Computed values

crystal, system, functional, remark, result
clean Ru(0001) surface, "HfCl4 adsorbed on a full inhibitor layer of thiophene (bound by thiophene → C4H4S*; 2.5 per nm²), 1.57 nm² periodic slab, gas held at 10 Pa", transition-state theory on rev-vdW-DF2//r2SCAN+rVV10, not checked against measurements; with estimated vibrations, "log10(θ) at adsorption-desorption equilibrium for the intact molecule, 250 °C, reactions ignored -5.6"
amorphous SiO₂ with 4.1×10¹⁴ OH/cm², "(cyclopentadienyl)tris(dimethylamido)hafnium adsorbed on a full inhibitor layer of methanesulfonic acid (bound by MeSO3H + OH* → CH3SO3* + H2O; 3.4 per nm²), less one molecule per cell,, 1.45 nm² periodic slab, gas held at 10 Pa", transition-state theory on HSE06-D3(BJ)//r2SCAN+rVV10, not checked against measurements; one patch of a glass that a learned potential made; the slab has a lower form; with estimated vibrations, "log10(θ) at adsorption-desorption equilibrium for the intact molecule, 250 °C, reactions ignored -7.7"
amorphous Al₂O₃ with 7.2×10¹⁴ OH/cm², "MoCl5 adsorbed on a full inhibitor layer of ethanol (bound by EtOH + OH* → C2H5O* + H2O; 5.4 per nm²), less one molecule per cell,, 1.11 nm² periodic slab, gas held at 10 Pa", transition-state theory on optB88-vdW//r2SCAN+rVV10, not checked against measurements; one patch of a glass that a learned potential made; the slab has a lower form; with estimated vibrations, "log10(θ) at adsorption-desorption equilibrium for the intact molecule, 400 °C, reactions ignored -7.9"
bare TiN(100), "(1-ethyl-1,4-cyclohexadiene)(ethylbenzene)ruthenium adsorbed on a full inhibitor layer of aniline (bound by aniline → C6H6N* + ½ H2; 4.5 per nm²), 1.78 nm² cell, gas at 10 Pa", transition-state theory on optB88-vdW//r2SCAN+rVV10, not checked against measurements; its electronic state is in doubt; with estimated vibrations, "log10(θ) at adsorption-desorption equilibrium for the intact molecule, 250 °C, reactions ignored -8.7"
bare W(110), "Mo(C6H6)2 adsorbed on a full inhibitor layer of bis(dimethylamino)dimethylsilane (bound by SiMe2(NMe2)2 → SiC4H12N* + C2H6N*; 1.3 per nm²), less one molecule per cell,, 1.48 nm² cell, gas at 10 Pa", transition-state theory on r2SCAN+rVV10, not checked against measurements; a structure isn't fully relaxed; with estimated vibrations, "log10(θ) at adsorption-desorption equilibrium for the intact molecule, 250 °C, reactions ignored 0.0"
a-Si₃N₄ with an areal density of 4.3 per nm² for NH₂ and 4.3 per nm² for NH, "pyridine adsorbed, 1.16 nm² periodic slab, gas held at 10 Pa", transition-state theory on HSE06-D3(BJ)//r2SCAN+rVV10, not checked against measurements; one patch of a glass that a learned potential made; the slab has a lower form, "log10(θ) at adsorption-desorption equilibrium for the intact molecule, 250 °C, reactions ignored -6.8"
adsorbate-free amorphous HfO₂, "(dimethylamino)trimethylsilane adsorbed, 1.19 nm² periodic slab, gas held at 10 Pa", transition-state theory on r2SCAN+rVV10, one patch of a glass that a learned potential made, "log10(θ) at adsorption-desorption equilibrium for the intact molecule, 250 °C, reactions ignored 0.0"